DFT results

- KNaCu2O4 (Pmmn): r²SCAN+rVV10 energy of formation -1.16 eV/atom
- K2Cd(N3)4 (C2): DFT-r2SCAN energy of formation 0.11 eV/atom
- NiTa3S6 (Cm): DFT-r2SCAN energy of formation -1.14 eV/atom
- Mn$_2$Fe$_4$Ir$_3$Pt$_3$ (P4/mmm): DFT-PBE energy of formation -0.24 eV/atom
- Pb$_3$Nb$_4$O$_{13}$ (R3m): r²SCAN+rVV10 energy of formation -2.51 eV/atom
- K$_9$Pb (P4/nmm): DFT-r2SCAN energy of formation 0.00 eV/atom
- Cs$_2$LiRuBr$_6$ (P$\bar{3}$m1): r²SCAN+rVV10 energy of formation -1.39 eV/atom
- Co$_2$F$_5$ (C2): r²SCAN+U energy of formation -2.18 eV/atom
- BaFe$_2$Ti$_2$O$_8$ (C2/m): r²SCAN+U energy of formation -2.69 eV/atom
- Fe3TiS4 (P-43m): DFT-r2SCAN energy of formation -0.77 eV/atom
- CeNi$_2$ (Imma): DFT-PBE energy of formation -0.30 eV/atom
- Cs$_2$NaLaP$_2$ (P$\bar{4}$m2): DFT-r2SCAN energy of formation -0.87 eV/atom
- Li$_2$CdCl$_4$ (Cm): r²SCAN+rVV10 energy of formation -1.80 eV/atom
- Ac$_2$MnVO$_6$ (R$\bar{3}$): r²SCAN+rVV10 energy of formation -3.20 eV/atom
- Zr$_2$V$_3$F$_{15}$ (P2/m): r²SCAN+U energy of formation -3.50 eV/atom
- Li$_2$In$_2$SiS$_6$ (Cc): r²SCANh energy of formation -1.07 eV/atom